Simulation summary

K4CeU3S8 [R-3m] by r2SCAN+rVV10 => site-projected magnetic moment of Ce 1.06 μB, site-projected magnetic moment of U 2.56 μB
potassium sodium yttrium bromide K2NaYBr6 [P2_1/c, no. 14] by HSE06 => computed smallest direct gap 5.77 eV, computed fundamental gap including spin–orbit effects 5.59 eV, computed lowest direct bandgap including spin-orbit interaction 5.60 eV